{"compound": "IrSi", "space_group": "Pnma", "system": "(101) surface, outer planes as cut: Ir2/Ir2/Si/Si at depths of 0.0/1.7/1.9/2.5 Å, axes: 5.6 × 3.3 × 6.3 Å", "method": "r2SCAN+rVV10//rev-vdW-DF2", "remark": "not checked against measurements", "surface formation energy (at mid-range chemical potentials) [J/m²]": 4.6}
{"compound": "second transition state of Ge-Si bond rupture in the wet etching of SiGe by aqueous HF₂⁻ (cluster model Ge(GeH₃)₂(OH)-SiH₃)", "system": "3 further explicit waters, etchant at 1 mol/L, direct path with no adduct; at this point: H transfer", "method": "ωB97M-V/SMD//B3LYP-D4", "q_IAO(central Ge) [e]": 0.95, "net atomic charge of the leaving Si from IAO population analysis [e]": -0.16}
{"compound": "the gas-phase dissociation GeHMe2Cl → GeHMeCl + CH3", "method": "CCSD(T)//ωB97X-D3(BJ)", "remark": "not checked against measurements", "bond strength (BDE, 0 K) [eV]": 3.45}
{"compound": "Si(100)-(2×1), with one H on each dimer atom versus amorphous SiO2 with 4.1 OH per nm²", "system": "initial uptake of GeCl4 with no inhibitor, precursor at 10 Pa", "method": "transition-state theory on r2SCAN+rVV10 (no better than guessing on published processes)", "remark": "this method missed its lab check on sticking probabilities; first steps on ideal surfaces, not a film's selectivity; one patch of a glass that a learned potential made; the reference surface relaxed to a lower form; the slab has a lower form; this approach missed its lab check on selectivity; uptake on SiO2 may be too high", "log10 uptake selectivity (rate on H-terminated Si over rate on SiO₂) at 500 °C": -4.6, "log10 uptake selectivity (rate on H-terminated Si over rate on SiO₂) at 600 °C": -3.8}
{"compound": "dissociation of gaseous Ir(OH)₃ into Ir(OH)₂ and OH", "method": "CCSD(T)//ωB97X-D3(BJ)", "remark": "not checked against measurements; a ground state's spin is unsure", "bond strength (BDE, 0 K) [eV]": 3.25}
{"compound": "chlorine atom replacing sulfur in a free-standing 1T-PtS₂ monolayer", "method": "r2SCAN+rVV10", "remark": "not checked against measurements", "formation energy of the neutral defect, referenced to Cl₂ gas and α-S [eV]": 0.42}
{"compound": "the reaction Al(N(CH3)2)2Cl* → Al(N(CH3)2)Cl* + N(CH3)2* on Al/Sc-terminated Al3Sc(111)", "method": "optB88-vdW//rev-vdW-DF2", "remark": "this method puts whole depositions too far uphill", "ΔE_rxn (species adsorbed separately) [eV]": 0.22}
{"compound": "alpha-quartz SiO₂", "space_group": "P3₂21", "system": "Cr_Si, charge +1, spin 1/2, about C2 symmetry, nucleus: O with 2 Si at 1.60 to 1.62 Å, 3.98 Å from the atom with the most spin, mean of 2 alike", "method": "DFT-HSE06", "oxygen-17 hyperfine interaction tensor eigenvalue closest to zero [MHz]": -0.02, "oxygen-17 hyperfine interaction tensor eigenvalue with the middle absolute value [MHz]": -0.64, "oxygen-17 hyperfine interaction tensor eigenvalue farthest from zero [MHz]": -1.16, "core spin-polarisation contribution to A_iso(¹⁷O) [MHz]": -0.22}
{"compound": "Ge substituted at the Ta position in non-crystalline Ta₄N₅", "system": "average over sites", "method": "DFT-r2SCAN", "remark": "not checked against measurements; a learned potential made the glass; sites were chosen for an easy hop of the host's atom", "dopant–vacancy pair binding energy, adjacent Ta vacancy, positive if attractive [eV]": 0.00, "jump barrier into an adjacent tantalum vacancy [eV]": 0.88, "activation energy offset from tantalum self-diffusion by vacancy hopping (migration energy difference minus vacancy binding energy) [eV]": -0.27}
{"compound": "rutile TiO₂ with 6 Ti replaced by Zr in a supercell of 8 formula units", "system": "one quasirandom supercell at zero stress, space group Cm, ideal rutile setting a ≤ b, single-domain response at constant strain and 0 K", "method": "DFT (LDA)", "remark": "the same calculation in r2SCAN+rVV10 missed its lab check; the cell is polar, so this may be a frozen ferroelectric's response; undoped rutile TiO2 comes out much too soft", "lowest principal value of the static dielectric constant κ": 39.2, "intermediate principal static dielectric constant": 43.0, "static dielectric constant κ along the highest-permittivity principal axis": 56.8}
{"compound": "gaseous Ga2(C4H10N2O2)(iPr)4 (C4H10N2O2 has SMILES CN([O-])CCN(C)[O-])", "system": "from the crystal with space group P-1, 2 formula units per primitive cell", "method": "rev-vdW-DF2", "total dipole moment μ_tot [D]": 4.21, "d_avg(Ga–O) [angstrom]": 1.941, "d_avg(Ga–C) [angstrom]": 1.999, "d_avg(Ga–N) [angstrom]": 2.109}
{"compound": "nitrided SiO2 on Si0.75Ge0.25(110) strained to Si", "system": "Si atom (bonded to 3 Si at 2.35 to 2.36 Å and 1 Ge at 2.38 Å; 8.7 Å into the Si0.75Ge0.25 from the interface) in a stack", "method": "DFT-HSE06", "remark": "one small model of the interface", "ground-state intrinsic atomic orbital charge q_IAO of Si [e]": 0.02}
{"compound": "the gas-phase dissociative ionization e⁻ + MoClBr4 → MoBr4⁺ + Cl + 2 e⁻", "method": "B2GP-PLYP-D3(BJ)//ωB97X-D3(BJ)", "remark": "not checked against measurements", "0 K thermochemical threshold energy [eV]": 10.15}
{"compound": "amorphous oxide with a metal composition of In:Ga:Zn = 4:2:3", "system": "O atom (bonded to 2 In and 2 Zn at 2.02 to 2.12 Å), pristine, quenched model 1", "method": "LAK on r2SCAN geometries", "remark": "such values missed their lab check; a learned potential made the glass", "oxygen-17 quadrupolar coupling C_Q [MHz]": 2.13}
{"compound": "NH₃-induced splitting of the Si–N bond in a water-solvated silicon nitride cluster (Si(NH₂)₃-N(SiH₃)₂)", "system": "3 additional explicit water molecules, 1 M etchant, associative pathway, not the lowest path found", "method": "PBE0-D3(BJ)/SMD//B3LYP-D4", "remark": "this method missed its lab check; ωB97M-V's Si-N barriers are far below those from measured etch rates", "overall free-energy barrier ΔG‡ (25 °C, largest climb from the reactants or any earlier minimum) [kJ mol⁻¹]": 119.5}
{"compound": "bare Cu(111)", "system": "reaction [C5H4N]* + Ru(dmbd)(CO)3 → [C5H4N]Ru(dmbd)(CO)2* + CO (Ru(dmbd)(CO)3 = tricarbonyl(2,3-dimethylbutadiene)ruthenium) at a full inhibitor layer of pyridine (bound by pyridine → C5H4N* + ½ H2; 4.7 per nm²), 1.48 nm² cell", "method": "rev-vdW-DF2//r2SCAN+rVV10", "remark": "not checked against measurements; from a constrained structure, not a true saddle", "energy of the transition state with respect to the separated reactants [eV]": 2.43, "energy barrier with respect to the adsorbed state [eV]": 2.88}
{"compound": "Si(100)-(2×1), with one OH and one H on each dimer, and every OH on the same side of the row", "system": "C atom (in a molecule with no bond to the surface; bonded to 3 H and C) of intact adsorbed EtOH, coverage 0.85 per nm²", "method": "HSE06 ΔSCF on r2SCAN+rVV10 geometries", "remark": "not checked against measurements", "core-level C 1s binding-energy shift (relative to C bonded to 3 H and C in gaseous EtOH) [eV]": -1.23}
{"compound": "gas-phase reaction Al(CH3)3 + SiF(OH)(OSiH3)2 → Al(OSiF(OSiH3)2)(CH3)2 + CH4", "system": "second reactant: a molecular model of a silanol beside a fluoride; surface modeled: silica", "method": "transition-state theory with Eckart tunneling on r2SCAN-D4//ωB97X-D3(BJ)", "remark": "not checked against measurements; overstated, as the saddle lies below the reactants", "decadic logarithm of the reaction rate constant in cm³ per molecule per second at 100 °C in the high-pressure limit": -11.1, "decadic logarithm of the reaction rate constant in cm³ per molecule per second at 200 °C in the high-pressure limit": -12.2, "decadic logarithm of the reaction rate constant in cm³ per molecule per second at 300 °C in the high-pressure limit": -12.9, "decadic logarithm of the reaction rate constant in cm³ per molecule per second at 400 °C in the high-pressure limit": -13.3}
{"compound": "interstitial H near the interfaces of the ZrO₂/SiO₂/Si(001) structure", "system": "1.0 Å into the Si from interface 1, the upper (001) face of Si against SiO2, bonded to 2 Si at charge +1, bonded to 1 Zr at charge -1, Fermi level at the VBM of Si, against H2 molecules", "method": "DFT-HSE06", "remark": "one site in one model; a lower state of another sort isn't counted; not checked against measurements", "E_form(q = 0) [eV]": 1.61}
{"compound": "gas-phase dissociative electron attachment e⁻ + GeCl3(SMe) → GeCl2(SMe)⁻ + Cl", "method": "ωB97M-V//ωB97X-D3(BJ)", "remark": "not checked against measurements", "0 K thermochemical threshold energy [eV]": 0.40}
{"compound": "initially clean Ir(111) after adsorption of 5.2 Cl atoms per nm²", "system": "removal of one surface atom as Ir(g), surface area of 0.76 nm² per cell", "method": "rev-vdW-DF2//r2SCAN+rVV10", "remark": "not checked against measurements; an upper bound", "minimum removal energy over the sites sampled, any ligands coming from the surface [eV]": 8.10}
{"compound": "hexagonal Os", "space_group": "P6₃/mmc", "system": "freestanding 0.47-nm-thick (101̄0)-oriented thin film, slab of 4 atomic layers cleaved to leave Os 0.79 Å above the underlying plane on each face", "method": "RPBE on rescaled r2SCAN geometries", "remark": "this method missed its lab check on elements' work functions", "work function Φ [eV]": 4.91}
{"compound": "m-ZrO₂", "system": "S_O, at the O site with 3 Zr neighbors (average distance 2.09 Å), spin moment 0 μB in the +6 charge state and 1 μB in the +5 charge state, with the +6 charge state in a metastable structure", "method": "DFT-HSE06", "remark": "it has rearranged away from the named sites; one charge is never the lowest (negative U); an unsure charge correction; such values missed their lab check", "reorganisation energy λ for q = +6, starting at the q = +5 equilibrium geometry [eV]": 3.11, "reorganisation energy λ for q = +5, starting at the q = +6 equilibrium geometry [eV]": 2.23}
{"compound": "4H-SiC", "system": "F_C–V_C complex, 4H polytype, charge 0, spin 1/2, on the quasi-cubic site of C and the quasi-cubic site of C, about C1 symmetry, nucleus: Si with 4 C at 1.88 to 1.92 Å, 3.11 Å from the atom with the most spin", "method": "DFT-HSE06", "net unpaired spin inside the atomic Voronoi polyhedron [electrons]": 0.014, "net s-electron spin within the atom's projector augmented-wave sphere [electrons]": 0.006, "site-projected net spin of p character (PAW sphere) [electrons]": 0.004}